{"compound": "ZnTe", "space_group": "F-43m", "system": "+0.8% biaxial strain in the (001) plane", "method": "GGA-PBEsol", "polycrystalline transverse sound velocity [km s⁻¹]": 2.053, "Debye temperature Θ_D from the average sound velocity [K]": 224.4, "experiment": "unstrained ZnTe (F-43m): Debye temperature = 220 K"}
{"compound": "PbSn3Te4", "space_group": "Pm-3m, cubic", "method": "GGA-PBEsol", "polycrystalline transverse sound velocity [km s⁻¹]": 2.066, "Debye temperature Θ_D from the average sound velocity [K]": 216.0}
{"compound": "AlGa2N3", "space_group": "I-4m2, tetragonal", "method": "GGA-PBEsol", "polycrystalline transverse sound velocity [km s⁻¹]": 4.580, "Debye temperature Θ_D from the average sound velocity [K]": 680.1}
{"compound": "KRbF2", "space_group": "P4/mmm, tetragonal", "method": "GGA-PBEsol", "polycrystalline transverse sound velocity [km s⁻¹]": 2.202, "Debye temperature Θ_D from the average sound velocity [K]": 267.3}
{"compound": "GaBNP", "space_group": "P3m1, trigonal", "method": "GGA-PBEsol", "polycrystalline transverse sound velocity [km s⁻¹]": 5.177, "Debye temperature Θ_D from the average sound velocity [K]": 750.2}
{"compound": "Zn2STe", "space_group": "P3m1, trigonal", "system": "+1% equibiaxial strain in (0001)", "method": "GGA-PBEsol", "polycrystalline transverse sound velocity [km s⁻¹]": 2.274, "Debye temperature Θ_D from the average sound velocity [K]": 263.1}
{"compound": "O3-RhNaO2", "system": "+3% equibiaxial strain in (0001)", "method": "GGA-PBEsol", "polycrystalline transverse sound velocity [km s⁻¹]": 3.454, "Debye temperature Θ_D from the average sound velocity [K]": 510.4}
{"compound": "alpha-MgH2", "space_group": "P42/mnm", "system": "-1% uniaxial strain along [110]", "method": "GGA-PBEsol", "polycrystalline transverse sound velocity [km s⁻¹]": 4.732, "Debye temperature Θ_D from the average sound velocity [K]": 726.6}
{"compound": "AlBP2", "space_group": "P-4m2, tetragonal", "method": "GGA-PBEsol", "polycrystalline transverse sound velocity [km s⁻¹]": 5.327, "Debye temperature Θ_D from the average sound velocity [K]": 702.1}
{"compound": "Cu6AuPt", "space_group": "Fm-3m, cubic", "method": "PET-OMAD-S (machine-learned potential)", "polycrystalline transverse sound velocity [km s⁻¹]": 2.111, "Debye temperature Θ_D from the average sound velocity [K]": 304.3}
{"compound": "Cu4I3Cl", "space_group": "P-43m, cubic", "method": "PET-OMAD-S (machine-learned potential)", "polycrystalline transverse sound velocity [km s⁻¹]": 1.681, "Debye temperature Θ_D from the average sound velocity [K]": 194.4}
{"compound": "Na4BrCl3", "space_group": "Pm-3m, cubic", "method": "PET-OMAD-S (machine-learned potential)", "polycrystalline transverse sound velocity [km s⁻¹]": 2.414, "Debye temperature Θ_D from the average sound velocity [K]": 280.0}
{"compound": "sphalerite-type CdSe", "method": "GGA-PBEsol", "polycrystalline transverse sound velocity [km s⁻¹]": 1.651, "Debye temperature Θ_D from the average sound velocity [K]": 181.9, "experiment": "CdSe (P63mc): Debye temperature = 181 K; CdSe (hexagonal, class 6mm, P63mc): transverse speed of sound = 1540 m/s (piezoelectrically stiffened shear mode v4D)"}
{"compound": "AlIn2As3", "space_group": "Imm2, orthorhombic", "method": "GGA-PBEsol", "polycrystalline transverse sound velocity [km s⁻¹]": 2.454, "Debye temperature Θ_D from the average sound velocity [K]": 273.9}
{"compound": "InAlP2", "space_group": "P-4m2", "method": "GGA-PBEsol", "polycrystalline transverse sound velocity [km s⁻¹]": 3.197, "Debye temperature Θ_D from the average sound velocity [K]": 374.6}
{"compound": "Sc3LaAs4", "space_group": "Pm-3m, cubic", "method": "GGA-PBEsol", "polycrystalline transverse sound velocity [km s⁻¹]": 3.033, "Debye temperature Θ_D from the average sound velocity [K]": 355.9}